Simulation summary

CdCoLa$_{2}$Mg in P4/mmm, No. 123
functional: DFT (r2SCAN)
density of states within about 0.2 eV of the Fermi energy: 0.800 states/eV per atom

Ga2B2As3Sb in P3m1, -1% biaxial strain in the (10-10) plane
functional: DFT (LDA)
density of states within about 0.2 eV of the Fermi energy: 0.163 states/eV per atom

In$_{4}$BaP$_{2}$ in C2/m, No. 12
functional: DFT (r2SCAN)
density of states within about 0.2 eV of the Fermi energy: 0.374 states/eV per atom

CoCu in P-3m1, at 10 GPa
functional: DFT-PBEsol
density of states within about 0.2 eV of the Fermi energy: 0.732 states/eV per atom
spin polarisation of the electronic states near the Fermi level: -55.10 %
largest atomic spin magnetic moment: 1.586 μ_B
magnetocrystalline anisotropy energy (MAE, easy axis positive): 0.024 meV/atom
magnetocrystalline anisotropy energy density (positive for an easy axis): 0.371 MJ/m³
orbital moment of the most magnetic element: 0.066 μ_B

AlAu$_{3}$Mn$_{2}$ in P4mm, No. 99
functional: DFT (LDA)
density of states within about 0.2 eV of the Fermi energy: 0.717 states/eV per atom
spin polarisation of the electronic states near the Fermi level: -53.94 %
largest atomic spin magnetic moment: 3.738 μ_B

SnTi$_{4}$C$_{2}$Se in P-6m2, No. 187, 5 GPa
functional: DFT (r2SCAN)
density of states within about 0.2 eV of the Fermi energy: 0.414 states/eV per atom

Sc2PdSb3 in P-4m2, +1.5% biaxial strain in the (001) plane
functional: optB88-vdW
density of states within about 0.2 eV of the Fermi energy: 0.683 states/eV per atom

SnCuPd$_{2}$ in Pmmn, No. 59
functional: MS0
density of states within about 0.2 eV of the Fermi energy: 0.383 states/eV per atom

Cu$_{7}$W in Fm-3m, No. 225
functional: optB88-vdW
density of states within about 0.2 eV of the Fermi energy: 1.030 states/eV per atom

ordered In$_{0.75}$Al$_{0.25}$P in R-3m, No. 166, 6 GPa
functional: DFT-PBEsol
remark: doubtful: the k-mesh, or the interpolation on it, may be too coarse
density of states within about 0.2 eV of the Fermi energy: 0.427 states/eV per atom

Ag3Sn in Fm-3m
functional: WC
density of states within about 0.2 eV of the Fermi energy: 0.221 states/eV per atom
mean Fermi velocity ⟨v$_{F}$⟩: 11.67 10⁵ m/s

TaPbSe2 in P63/mmc
functional: DFT-PBEsol
density of states within about 0.2 eV of the Fermi energy: 0.424 states/eV per atom
Hill shear modulus: 24.07 GPa
Young's modulus E in the Hill approximation: 64.55 GPa
elastic stiffness constant C$_{11}$: 136.6 GPa
elastic stiffness constant C$_{12}$: 43.89 GPa
elastic stiffness constant C$_{13}$: 21.54 GPa

SbGa$_{3}$N$_{2}$P$_{2}$ in P3m1, No. 156
functional: DFT (r2SCAN)
density of states within about 0.2 eV of the Fermi energy: 0.199 states/eV per atom

PtSnHfTe$_{6}$ in P3m1, No. 156
functional: r2SCAN+rVV10
density of states within about 0.2 eV of the Fermi energy: 0.277 states/eV per atom

Ge$_{3}$Si$_{4}$ in C2/m, No. 12, keeping the Pt$_{3}$Si$_{4}$ lattice
functional: DFT-PBEsol
density of states within about 0.2 eV of the Fermi energy: 0.406 states/eV per atom

ZnCa in Cmcm, No. 63, [100]–[010] shear strain: +1.2%
functional: DFT-PBEsol
density of states within about 0.2 eV of the Fermi energy: 0.814 states/eV per atom
strain energy: 0.214 meV/atom
τ$_{shear}$: 0.217 GPa

Ga$_{4}$CoRhSc$_{2}$ in Amm2, No. 38
functional: DFT-PBEsol
density of states within about 0.2 eV of the Fermi energy: 0.706 states/eV per atom

UBi2 in P4/nmm
functional: PBEsol+SOC
remark: not the ground state
density of states within about 0.2 eV of the Fermi energy: 1.970 states/eV per atom
largest atomic spin magnetic moment: 1.551 μ_B
largest orbital moment magnitude on any atom: 2.912 μ_B
expt.: ordered moment 2.1 μB (Cu2Sb type, for U, neutron diffraction)

CuLa$_{2}$N$_{3}$ in Immm, No. 71, under biaxial strain of +1.2% in the (100) plane
functional: DFT-PBEsol
density of states within about 0.2 eV of the Fermi energy: 0.695 states/eV per atom
spin polarisation of the electronic states near the Fermi level: -17.21 %
largest atomic spin magnetic moment: 0.083 μ_B
strain energy: 3.932 meV/atom
mean in-plane stress σ$_{∥}$ (positive = tensile): 3.349 GPa

SbB3N2P2 in P3m1
functional: WC
density of states within about 0.2 eV of the Fermi energy: 0.136 states/eV per atom

Al$_{2}$ZnMg$_{2}$ in P2/m, No. 10
functional: DFT (r2SCAN)
remark: doubtful
density of states within about 0.2 eV of the Fermi energy: 0.370 states/eV per atom

Si5C2Sn3 in Cm, +2% uniaxial strain along [010]
functional: BEEF-vdW
density of states within about 0.2 eV of the Fermi energy: 0.194 states/eV per atom

Sc5GaTe4 in I4/m
functional: r2SCAN+rVV10
density of states within about 0.2 eV of the Fermi energy: 0.488 states/eV per atom

IrNi2Si4 in R-3m
functional: hybrid DFT (HSE06)
density of states within about 0.2 eV of the Fermi energy: 0.231 states/eV per atom
Hill shear modulus: 70.14 GPa
Young's modulus E in the Hill approximation: 186.3 GPa
elastic stiffness constant C$_{11}$: 253.0 GPa
elastic stiffness constant C$_{12}$: 180.3 GPa
elastic stiffness constant C$_{13}$: 94.33 GPa